With HSE06 ΔSCF on r²SCAN+rVV10 geometries, we obtain for a surface Hf atom (bonded to 5 O and F, and to N of the adsorbate; 3.3 Å below the adsorbate-free surface's top heavy atom) beside intact adsorbed Hf(NMe2)4 on F-terminated amorphous HfO2 (6.7 F nm⁻²) (θ = 0.84 nm⁻²) (remark: its lab check passed, but had no case like this; one small patch, and a learned potential made the glass; the surface is metastable, as it has a lower form; less sure for a transition metal in a compound) a ΔBE(Hf 4f7/2) vs. the substrate peak of 0.44 eV.